DFT results

We ran r2SCAN+rVV10 on a top Cu atom (originally bonded to 4 Cl) carrying 2 CH3CN on CuCl2(001) facet (surface area of 1.67 nm² per cell) (remark: a lower magnetic state may exist; a state may be metastable) and found that its atoms-in-molecules (AIM) Bader charge of Cu is 1.12 e, its total Bader charge on the ligands is 0.18 e, its Δz(Cu), outward positive is 2.43 Å, its length of the shortest bond between Cu and a surface atom is 2.30 Å and its number of remaining Cu–surface bonds is 3.